Simulation summary

compound	symmetry	case	theory	remark	Sharvin conductance per width GSh/W at a Fermi-level offset of -0.2 eV [G₀/nm]	Sharvin conductance per width GSh/W at a Fermi-level offset of -0.1 eV [G₀/nm]	Sharvin conductance per width GSh/W at a Fermi-level offset of +0.1 eV [G₀/nm]	Sharvin conductance per width GSh/W at a Fermi-level offset of +0.2 eV [G₀/nm]
Rh	Fm-3m	free-standing (110) slab, 1.75 nm thick,, [1-10] transport, 13 ML slab, 300 K	PBEsol + non-self-consistent spin-orbit coupling on rescaled r2SCAN geometries	not checked against measurements; functionals differ widely on its moments	35.5	36.5	36.0	38.4
Ir	Fm-3m	free-standing (100) slab, 0.96 nm thick,, [011] transport, 5 ML slab, 300 K	PBEsol on rescaled r2SCAN geometries	not checked against measurements	21.5	21.4	21.2	21.9